{"compound": "wurtzite aluminum nitride", "system": "Hf_Al-Ge_Al pair, charge -1, spin 1/2, about Cs symmetry, nucleus: Al with 4 N at 1.87 to 1.90 Å, 3.01 Å from the atom with the most spin, mean of 2 alike", "method": "r2SCAN on HSE06 geometries", "remark": "the isotropic part lacks core polarization", "a_iso(²⁷Al) [MHz]": 4.30, "axial part b of the aluminum-27 hyperfine interaction (A∥ = A_iso + 2b) [MHz]": 1.10}
{"compound": "alpha-Al2O3", "space_group": "R-3c", "system": "C on O's site next to C on O's site, charge -1, spin 1/2, about C1 symmetry, nucleus: Al with 5 O at 1.87 to 2.05 Å and 1 C at 1.92 Å, 2.76 Å from the atom with the most spin", "method": "DD-PBE0 on HSE06 geometries", "remark": "the isotropic part lacks core polarization", "a_iso(²⁷Al) [MHz]": 172, "axial part b of the aluminum-27 hyperfine interaction (A∥ = A_iso + 2b) [MHz]": 8.86}